First-principles data

B-doped wurtzite AlN with B on 8.33% of cation sites, confined to alternate (0001) planes, stress-free, Al44B4N48 cell; r²SCAN (remark: the same calculation in r2SCAN+rVV10 missed its lab check); electromechanical coupling coefficient k_t² 5.7 %
wurtzite GaN with Lu on 16.7% of the cation sites, (0001) film at 0% biaxial strain, one quasi-random Ga40Lu8N48 cell; LDA (remark: not checked against measurements); electromechanical coupling coefficient k_t² 5.0 %
w-Al₀.₆₇Sc₀.₃₃N with Mg at 12.5% of the metal sites and charge-balancing vacancies at 4.17% of the N sites, stress-free, one quasi-random Al26Sc16Mg6N46 cell; HSE06 (remark: the same calculation in r2SCAN+rVV10 missed its lab check); electromechanical coupling coefficient k_t² 27.4 %
indium-doped wurtzite AlN (8.33% of cation sites), (0001) film at -1% biaxial strain, one quasi-random Al44In4N48 cell; r²SCAN (remark: the same calculation in r2SCAN+rVV10 missed its lab check); electromechanical coupling coefficient k_t² 4.4 %
hexagonal wurtzite GaN with 8.33% anion-site As doping, stress-free, Ga48N44As4 cell; PBEsol (remark: not checked against measurements); electromechanical coupling coefficient k_t² 1.4 %
wurtzite GaN with B on 20.8% of the cation sites, stress-free, one quasi-random Ga38B10N48 cell; LDA (remark: not checked against measurements; functionals disagree widely); electromechanical coupling coefficient k_t² 1.2 %
scandium-doped wurtzite AlN (33.3% of cation sites), (0001) film at 0% biaxial strain, one quasi-random Al32Sc16N48 cell; PBEsol (remark: the same calculation in r2SCAN+rVV10 missed its lab check); electromechanical coupling coefficient k_t² 24.1 %
wurtzite AlN with Mg on 12.5% of the cation sites and Mo on 4.17% of the cation sites, stress-free, one quasi-random Al40Mg6Mo2N48 cell; PBEsol (remark: the same calculation in r2SCAN+rVV10 missed its lab check); electromechanical coupling coefficient k_t² 11.7 %
wurtzite Al0.75Sc0.25N with Mg on 12.5% of the cation sites and compensating vacancies on 4.17% of the N sites, stress-free, one quasi-random Al30Sc12Mg6N46 cell; r2SCAN+rVV10 (remark: this method missed its lab check); electromechanical coupling coefficient k_t² 22.7 %
hexagonal wurtzite Zn₀.₆₇Mg₀.₃₃O with 2.08% anion-site S doping, stress-free, one quasi-random Zn32Mg16O47S cell; LDA (remark: not checked against measurements); electromechanical coupling coefficient k_t² 12.2 %
wurtzite AlN with Be on 2.08% of the cation sites and O on 2.08% of the anion sites, stress-free, one quasi-random Al47BeN47O cell; r²SCAN (remark: the same calculation in r2SCAN+rVV10 missed its lab check); electromechanical coupling coefficient k_t² 6.6 %
lanthanum-doped wurtzite Al₀.₇₅Sc₀.₂₅N (16.7% of cation sites), (0001) film at -2% biaxial strain, one quasi-random Al28Sc12La8N48 cell; r2SCAN+rVV10 (remark: this method missed its lab check); electromechanical coupling coefficient k_t² 5.7 %
scandium-doped wurtzite GaN (45.8% of cation sites), stress-free, one quasi-random Ga26Sc22N48 cell; LDA (remark: not checked against measurements); electromechanical coupling coefficient k_t² 20.1 %
wurtzite GaN with Be on 4.17% of the cation sites and O on 4.17% of the anion sites, stress-free, one quasi-random Ga46Be2N46O2 cell; r²SCAN (remark: not checked against measurements); electromechanical coupling coefficient k_t² 1.6 %
wurtzite ZnO co-doped with Li (4.17% of cation sites) and Al (4.17% of cation sites), stress-free, one quasi-random Zn44Li2Al2O48 cell; HSE06 (remark: not checked against measurements); electromechanical coupling coefficient k_t² 7.2 %
ZnO (wurtzite), La content 12.5% of cation sites, compensating cation vacancies 6.25% of cation sites, stress-free, one quasi-random Zn39La6O48 cell; PBEsol (remark: not checked against measurements); electromechanical coupling coefficient k_t² 8.1 %
gallium-doped wurtzite Al₀.₈₃Sc₀.₁₇N (50% of cation sites), stress-free, one quasi-random Ga24Al16Sc8N48 cell; r²SCAN (remark: the same calculation in r2SCAN+rVV10 missed its lab check); electromechanical coupling coefficient k_t² 5.6 %
lanthanum-doped wurtzite Al₀.₆₇Sc₀.₃₃N (16.7% of cation sites), stress-free, one quasi-random Al24Sc16La8N48 cell; PBEsol (remark: the same calculation in r2SCAN+rVV10 missed its lab check); electromechanical coupling coefficient k_t² 15.3 %
scandium-doped wurtzite GaN (33.3% of cation sites), (0001) film at -3% biaxial strain, one quasi-random Ga32Sc16N48 cell; LDA (remark: not checked against measurements); electromechanical coupling coefficient k_t² 2.1 %
wurtzite AlN co-doped with Mg (25% of cation sites) and Ta (12.5% of cation sites), (0001) film at +2% biaxial strain, one quasi-random Al30Mg12Ta6N48 cell; r²SCAN (remark: the same calculation in r2SCAN+rVV10 missed its lab check); electromechanical coupling coefficient k_t² 27.3 %
Al₀.₆₇Sc₀.₃₃N (wurtzite), Ge content 6.25% of cation sites, compensating cation vacancies 2.08% of cation sites, stress-free, one quasi-random Al28Sc16Ge3N48 cell; r²SCAN (remark: the same calculation in r2SCAN+rVV10 missed its lab check); electromechanical coupling coefficient k_t² 19.7 %
antimony-doped wurtzite AlN (33.3% of cation sites), stress-free, one quasi-random Al32Sb16N48 cell; r2SCAN+rVV10 (remark: this method missed its lab check; the gap is narrow, which makes responses unsure; linear only in small fields; functionals disagree widely); electromechanical coupling coefficient k_t² 1.2 %
AlN (wurtzite), Hf content 18.8% of cation sites, compensating cation vacancies 6.25% of cation sites, stress-free, one quasi-random Al36Hf9N48 cell; HSE06 (remark: the same calculation in r2SCAN+rVV10 missed its lab check); electromechanical coupling coefficient k_t² 21.5 %
wurtzite GaN co-doped with Zn (16.7% of cation sites) and Zr (16.7% of cation sites), stress-free, one quasi-random Ga32Zn8Zr8N48 cell; r²SCAN (remark: not checked against measurements); electromechanical coupling coefficient k_t² 7.2 %